DFT results

Task: estimate the r²SCAN result for V_Pb (q = 0) (site 2 of 2) in Pb₃CdSeTe₃ (Pmmm) (pure-element reservoirs, 32-atom supercell) (remark: doubtful).
Answer: formation enthalpy 2.19 eV

Task: estimate the HISS result for the (11-20) surface plane of cesium hexafluoroiodate(V) (CsIF₆) (R-3) (16.2 Å thick).
Answer: E_vac − E_VBM 8.95 eV

Q: What does GGA-PBEsol give for the (010) surface of PbO2 (Pnnm) (12.5 Å film)?
A: The conduction band minimum below the vacuum level is 7.37 eV.

Task: estimate the LDA (VWN) result for Au substituting for Mo in MoB (C2/c) (1 in 14).
Answer: average DOS within approximately ±0.4 eV of the Fermi level 0.440 states/eV per atom

Task: estimate the GGA-PBEsol result for N substituting for O (next to 1 Co and 1 Mn) in Sr2LaCoMnO7 (I4mm) (1 in 28) (remark: doubtful).
Answer: M_tot per cell 19.5 Bohr magnetons

Task: estimate the GGA-PBEsol result for CuGePSe (R3m).
Answer: formation enthalpy -0.15 eV/atom

Q: What does HISS give for V_Ti (q = 0) (next to 8 Ti) in Ti₄Rh₃ (R-3) (calculated in a cell of 28 atoms)?
A: The average DOS within approximately ±0.4 eV of the Fermi level is 0.763 states/eV per atom.

Task: estimate the HISS result for Ir_Rh (next to 6 Al and 3 U) in URhAl (P-62m) (1 out of 9).
Answer: average DOS within approximately ±0.4 eV of the Fermi level 0.440 states/eV per atom, spin polarization P close to the Fermi level 3.39 %, M_tot per cell 20.32 Bohr magnetons and largest atomic spin magnetic moment 1.992 Bohr magnetons

Q: What does HSE give for S_Br (q = 0) in ScBi₂S₄Br (C2/m) (calculated in a cell of 48 atoms)?
A: The mean outward displacement of first-shell atoms from the defect site is -0.025 Å and the maximum change in position of a host atom is 0.059 Å.

Q: What does GGA-PBEsol give for the (110) surface plane of Nb₃W₄Mo (P4mm) (6.7 Å thick)?
A: The average DOS within approximately ±0.2 eV of the Fermi level is 1.042 states/eV per atom.

Q: What does r²SCAN give for V_Pt (q = 0) (7-fold site) in Ba₃Pt₇Cu₂ (R-3m) (pure-element reservoirs, 36-atom supercell)?
A: The formation enthalpy is 1.73 eV.

Q: What does GGA-PBEsol give for Ba₄Ga₆Al₈SiGe (I-42m)?
A: The mixing energy relative to Ba₂Ga₃Al₄Ge and Ba₂Ga₃Al₄Si in the P-4m2 structure is -0.390 meV per atom.